Computed values

r²SCAN gives PbO2 (space group I41/amd) a mean specific surface energy of the Wulff polyhedron of 0.64 J/m2, a flatness of the equilibrium crystal habit of 1, an elongation of the equilibrium crystal habit of 1.43 and a formation energy of a 5-nanometer particle of -0.799 eV per atom.

HSEsol predicts that triclinic zinc gallium sulfide (Zn2Ga2S5) (space group P1) has a magnetic moment of 0.00 μB per atom.

r²SCAN gives a neutral O vacancy in NiRh3O8 (space group Fmmm) a vacancy-induced change in total magnetic moment of 2.42 μB.

r2SCAN+rVV10 predicts that PbSnTe2 (space group P4/mmm) has an area fraction of {001} facets in the Wulff shape of 9 %.

r²SCAN gives trigonal titanium gallium boride (Ti3Ga2B4) (space group P-3m1) a density ρ of 5.29 g/cc, a cohesion energy of 5.74 eV per atom and a density of states at the Fermi level of 0.491 per eV per atom.

r2SCAN+rVV10 gives trigonal aluminum oxide (Al2O) (space group P-3m1) a bulk modulus B0 of 127 GPa.

r2SCAN+rVV10 gives the (111) surface of Mo4SiSe8 (space group F-43m) a surface formation energy of 0.81 J/m2.

r²SCAN predicts that tetragonal potassium manganese nitride (KMn2N2) (space group I4/mmm) has a shear elastic modulus of 23 GPa and an elastic modulus of 60 GPa.

r2SCANh predicts that tetragonal Li5InAs2Te (space group I-4m2) has an E_form of -0.90 eV per atom.

r²SCAN predicts that tetragonal bismuth iron fluoride (BiFeF4) (space group P4/nnc) has an E_form of -2.15 eV per atom.

r2SCAN+rVV10 gives monoclinic In23SnGeBi23 (space group Pm) an E_form of -0.01 eV per atom.

G0W0@r2SCAN (with r2SCAN's spin-orbit coupling added) gives orthorhombic IrAsSe (space group Pca21) a computed G0W0+SOC direct band gap of 2.34 eV and a computed offset of the smallest direct gap above the band gap in G0W0 with SOC of 0.63 eV.

r2SCAN+rVV10, against HSE06's band edges predicts that the point defect Sb_Te in hexagonal aluminum telluride (Al2Te3) (space group P61) has a defect donor level below the conduction band edge of 1.58 eV, an acceptor energy level EA measured from the top of the valence band of 1.22 eV, a deepest defect level measured from the nearest band edge of 0.80 eV, an acceptor PL peak energy of 1.00 eV and a classical capture barrier height in the configuration coordinate diagram of 1.15 eV.

r²SCAN gives the (010) surface of Ba24HgHf5O34(O2) (space group P1) (remark: may be polar) a surface formation energy of 0.69 J/m2.

r2SCAN+rVV10, quasi-harmonic to first order predicts that monoclinic barium rhodium antimonide (BaRh2Sb2) (space group C2/c) has a r²SCAN orientation-averaged coefficient of linear thermal expansion at 300 K of 10.3 ppm/°C, a mean αL (r²SCAN, 300–1000 K) of 10.5 ppm/°C, a Grüneisen γ (300 K, r²SCAN) of 1.05 and a thermal pressure coefficient αK_T at 300 K calculated with r²SCAN of 1.72 MPa/K.

r²SCAN gives cubic palladium indium selenide (Pd2InSe) (space group Fm-3m) a density ρ of 9.63 g/cc, a cohesion energy of 3.53 eV per atom and a density of states at the Fermi level of 0.763 per eV per atom.